Compound; Space group; System; Method; Result
MgLiRbSe2; I-4m2; -; SevenNet-0 (machine-learned potential); volume 27.1 Å³ per atom
Co5RuW2; Amm2; -1.5% uniaxial strain parallel to [010]; r²SCAN; "lattice constant a 4.124 Å; lattice constant b 5.067 Å; lattice constant c 8.954 Å; density 13.55 g/cm³; mean distance to the nearest neighbour 2.489 Å; shortest distance from W to its first shell of neighbours 2.503 Å"